{"formula": "KLuO2 (11-20) surface", "sg": "No. 166", "case": "10.1 Å film", "xc": "r²SCAN+D3(BJ)-ATM", "surface formation energy [J/m²]": 1.4}
{"formula": "SrSiBi2O8", "sg": "No. 147", "xc": "r2SCAN", "remark": "doubtful: the cell is unstable against strain in DFT", "C44 [GPa]": 23.46, "Poisson's ratio (Voigt–Reuss–Hill average)": 0.368, "polycrystalline longitudinal sound velocity [km/s]": 3.293, "polycrystalline transverse sound velocity [km/s]": 1.505, "ΘD (elastic) [K]": 210.4}
{"formula": "BiGaO3 (11-20) surface", "sg": "No. 148", "case": "10.3 Å film", "xc": "HSE06", "surface formation energy [J/m²]": 0.5}
{"formula": "ScHf2NiCu2Al3", "sg": "No. 38", "xc": "HSE06", "electronic density of states near the Fermi level (within about 0.2 eV) [states/eV per atom]": 0.429}